Computed values

Within r2SCAN meta-GGA, ordered Hf0.5Ti0.5ZrNiSi3 [Cm] is found to have a ρ of 6.153 g/cm3, an average distance from each atom to its closest neighbor of 2.569 Å, a cell length a of 7.399 Å, a b of 7.297 Å, a lattice parameter c of 7.181 Å and a conventional unit cell angle β of 104.7 degrees.

NiRu2Si2 [Pmma] was studied in r2SCAN meta-GGA, where its ρ equals 7.736 g/cm3, its average distance from each atom to its closest neighbor equals 2.431 Å, its cell length a equals 5.108 Å, its b equals 3.854 Å, its lattice parameter c equals 6.913 Å and its mean interatomic distance between ruthenium and its 10 nearest neighbouring atoms equals 2.539 Å.

Within r2SCAN meta-GGA, FeAl5Cd [Ama2] is found to have a ρ of 4.609 g/cm3, an average distance from each atom to its closest neighbor of 2.498 Å, a cell length a of 8.667 Å, a b of 6.590 Å, a lattice parameter c of 7.650 Å and a mean interatomic distance between aluminum and its 11 nearest neighbouring atoms of 2.793 Å.

SrIn2O4 [P21/m] was studied in HSE06 hybrid DFT, where its ρ equals 6.128 g/cm3, its average distance from each atom to its closest neighbor equals 2.209 Å, its cell length a equals 6.287 Å, its b equals 4.288 Å, its lattice parameter c equals 7.811 Å and its conventional unit cell angle β equals 101.1 degrees.

Ga2In4AsSb5 [Pmm2] was studied in r2SCAN meta-GGA, where its ρ equals 5.568 g/cm3, its average distance from each atom to its closest neighbor equals 2.680 Å, its cell length a equals 4.483 Å, its b equals 13.46 Å, its lattice parameter c equals 6.338 Å and its mean interatomic distance between indium and its 4 nearest neighbouring atoms equals 2.802 Å.

Within HSE06 hybrid DFT, MgGa2Se4 (magnesium gallium selenide) [P-42m] is found to have a ρ of 4.469 g/cm3, an average distance from each atom to its closest neighbor of 2.451 Å, a cell length a of 5.487 Å, a lattice parameter c of 5.920 Å and a mean interatomic distance between gallium and its 4 nearest neighbouring atoms of 2.432 Å.

ordered Ti2GaSn1.5Ge1.5 [Cm] was studied in r2SCAN meta-GGA, where its ρ equals 6.995 g/cm3, its average distance from each atom to its closest neighbor equals 2.722 Å, its cell length a equals 7.577 Å, its b equals 7.694 Å, its lattice parameter c equals 7.611 Å and its conventional unit cell angle β equals 104.5 degrees.

Within DFT (PBEsol), ScBi2Se2S2Cl [Cm] is found to have a ρ of 6.332 g/cm3, an average distance from each atom to its closest neighbor of 2.702 Å, a cell length a of 12.48 Å, a b of 3.895 Å, a lattice parameter c of 8.620 Å and a conventional unit cell angle β of 115.6 degrees.

Na3AsS4 (sodium tetrathioarsenate) [Pmn21] was studied in r2SCAN meta-GGA, where its ρ equals 2.103 g/cm3, its average distance from each atom to its closest neighbor equals 2.370 Å, its cell length a equals 8.590 Å, its b equals 7.395 Å, its lattice parameter c equals 6.765 Å and its mean interatomic distance between sodium and its 4 nearest neighbouring atoms equals 2.769 Å.

Within r2SCAN meta-GGA, ordered Mo2.5W0.5Ir2Ni [Cm] is found to have a ρ of 15.00 g/cm3, an average distance from each atom to its closest neighbor of 2.678 Å, a cell length a of 26.67 Å, a b of 2.745 Å, a lattice parameter c of 4.764 Å and a conventional unit cell angle β of 100.3 degrees.

Ti12Al6C5N [P-31m] was studied in r2SCAN meta-GGA, where its ρ equals 4.078 g/cm3, its average distance from each atom to its closest neighbor equals 2.289 Å, its cell length a equals 5.280 Å, its lattice parameter c equals 13.66 Å, its mean interatomic distance between nitrogen and its 6 nearest neighbouring atoms equals 2.088 Å and its mean interatomic distance between carbon and its 6 nearest neighbouring atoms equals 2.103 Å.

LaYNi7 [R3m] was studied in r2SCAN meta-GGA, where its ρ equals 8.266 g/cm3, its average distance from each atom to its closest neighbor equals 2.521 Å, its cell length a equals 4.945 Å, its lattice parameter c equals 36.35 Å, its mean interatomic distance between yttrium and its 16 nearest neighbouring atoms equals 3.029 Å and its mean interatomic distance between lanthanum and its 16 nearest neighbouring atoms equals 3.041 Å.

Within HSE06 hybrid DFT, Na3Bi3ZrS8 [R-3m] is found to have a ρ of 4.651 g/cm3, an average distance from each atom to its closest neighbor of 2.725 Å, a cell length a of 7.956 Å, a lattice parameter c of 20.39 Å and a mean interatomic distance between sodium and its 6 nearest neighbouring atoms of 2.925 Å.

Ta5Ti [P-6m2] was studied in r2SCAN meta-GGA, where its ρ equals 14.49 g/cm3, its average distance from each atom to its closest neighbor equals 2.712 Å, its cell length a equals 4.818 Å, its lattice parameter c equals 5.430 Å, its mean interatomic distance between titanium and its 11 nearest neighbouring atoms equals 2.940 Å and its mean interatomic distance between tantalum and its 11 nearest neighbouring atoms equals 2.975 Å.

Within r2SCAN meta-GGA, BaLaNiO4 [Cmcm] is found to have a ρ of 6.922 g/cm3, an average distance from each atom to its closest neighbor of 2.120 Å, a cell length a of 5.516 Å, a b of 12.55 Å, a lattice parameter c of 5.532 Å and a mean interatomic distance between barium and its 9 nearest neighbouring atoms of 2.715 Å.

Ag12In3Au [Im-3m] was studied in r2SCAN meta-GGA, where its ρ equals 10.53 g/cm3, its average distance from each atom to its closest neighbor equals 2.934 Å, its cell length a equals 8.335 Å, its mean interatomic distance between indium and its 12 nearest neighbouring atoms equals 2.952 Å and its mean interatomic distance between gold and its 12 nearest neighbouring atoms equals 2.931 Å.

Zr2RuOsFe2Sn2 [P-42m] was studied in HSE06 hybrid DFT, where its ρ equals 10.82 g/cm3, its average distance from each atom to its closest neighbor equals 2.714 Å, its cell length a equals 6.321 Å, its lattice parameter c equals 6.322 Å, its mean interatomic distance between ruthenium and its 8 nearest neighbouring atoms equals 2.764 Å and its mean interatomic distance between osmium and its 8 nearest neighbouring atoms equals 2.755 Å.

Within r2SCAN meta-GGA, Mg2ZnCd3SeSTe4 [Cm] is found to have a ρ of 4.876 g/cm3, an average distance from each atom to its closest neighbor of 2.631 Å, a cell length a of 19.09 Å, a b of 4.431 Å, a lattice parameter c of 8.881 Å and a conventional unit cell angle β of 103.4 degrees.

Nb4Co3Ni3Al2 [Pm] was studied in r2SCAN meta-GGA, where its ρ equals 8.194 g/cm3, its average distance from each atom to its closest neighbor equals 2.480 Å, its cell length a equals 4.857 Å, its b equals 7.647 Å, its lattice parameter c equals 4.881 Å and its conventional unit cell angle β equals 119.5 degrees.

TiPt3S3Te4Se [Cm] was studied in r2SCAN+D3(BJ), where its ρ equals 7.957 g/cm3, its average distance from each atom to its closest neighbor equals 2.497 Å, its cell length a equals 23.59 Å, its b equals 3.744 Å, its lattice parameter c equals 6.322 Å and its conventional unit cell angle β equals 99.74 degrees.

Within r2SCAN meta-GGA, Nb5Tl [Cmmm] is found to have a ρ of 9.942 g/cm3, an average distance from each atom to its closest neighbor of 2.824 Å, a cell length a of 4.688 Å, a b of 13.70 Å, a lattice parameter c of 3.479 Å and a mean interatomic distance between niobium and its 2 nearest neighbouring atoms of 2.805 Å.

WRuCuNi [Pmmm] was studied in r2SCAN meta-GGA, where its ρ equals 13.19 g/cm3, its average distance from each atom to its closest neighbor equals 2.562 Å, its mean interatomic distance between nickel and its 12 nearest neighbouring atoms equals 2.631 Å and its mean interatomic distance between copper and its 12 nearest neighbouring atoms equals 2.631 Å.

ordered Zn0.75Cd0.25S [Pm] was studied in HSE06 hybrid DFT, where its ρ equals 4.268 g/cm3, its average distance from each atom to its closest neighbor equals 2.369 Å, its cell length a equals 6.795 Å, its b equals 3.904 Å, its lattice parameter c equals 13.02 Å and its conventional unit cell angle β equals 100.2 degrees.

Within r2SCAN meta-GGA, ordered Hf1.75Ti0.25TaFe [C2/m] is found to have a ρ of 13.24 g/cm3, an average distance from each atom to its closest neighbor of 2.763 Å, a cell length a of 6.260 Å, a b of 14.37 Å, a lattice parameter c of 6.261 Å and a conventional unit cell angle β of 90.27 degrees.